Benchmark for Pr2O3 (Ia-3)

Formation energy. Calculations give -3.583 eV/atom with DFT (r2SCAN). Experiment gives -1827.6 kJ/mol, or -3.7884 eV/atom (formation enthalpy, cubic, 298 K) and -432.5 kcal/mol, or -3.751 eV/atom (formation enthalpy, cubic, 298 K).

Density. Calculations give 6.13 g/cm³ with DFT (r2SCAN). Experiment gives 6.32 g/cm³ (cubic, theoretical density) and 6.34 g/cm³ (bixbyite).